Formula	Space group	Functional	Result
trigonal H₂Hg₂O₃	P3̄m1	vdW-DF-cx	electronic DOS in a window of about ±0.2 eV centered on the Fermi energy 0.254 states/eV per atom; polycrystalline shear modulus in the Voigt-Reuss-Hill approximation 7.45 GPa; E_VRH 21.48 GPa; elastic stiffness c11 97.80 GPa; elastic stiffness c12 63.69 GPa; elastic stiffness c13 41.01 GPa
TiMoZn4	P4/mmm	HSE	electronic DOS in a window of about ±0.2 eV centered on the Fermi energy 0.269 states/eV per atom; polycrystalline shear modulus in the Voigt-Reuss-Hill approximation 55.45 GPa; E_VRH 144.2 GPa; elastic stiffness c11 240.7 GPa; elastic stiffness c12 56.72 GPa; elastic stiffness c13 84.81 GPa
La2ZnO2	I4/mmm	DFT-LDA	electronic DOS in a window of about ±0.2 eV centered on the Fermi energy 0.566 states/eV per atom
orthorhombic vanadium platinum boride V₃PtB₄	Pmmm	WC	electronic DOS in a window of about ±0.2 eV centered on the Fermi energy 0.797 states/eV per atom
tetragonal intermetallic Ti₃Cu	P4/mmm	r²SCAN	electronic DOS in a window of about ±0.2 eV centered on the Fermi energy 0.853 states/eV per atom; average electron speed at the Fermi level 2.153 10⁵ m/s
orthorhombic intermetallic CoAuIn	Imma	rVV10	electronic DOS in a window of about ±0.2 eV centered on the Fermi energy 0.868 states/eV per atom
CaCdGe	P4/nmm	HSEsol	electronic DOS in a window of about ±0.2 eV centered on the Fermi energy 0.144 states/eV per atom
HfWN2	P-6m2	r²SCAN	electronic DOS in a window of about ±0.2 eV centered on the Fermi energy 0.387 states/eV per atom; average electron speed at the Fermi level 6.108 10⁵ m/s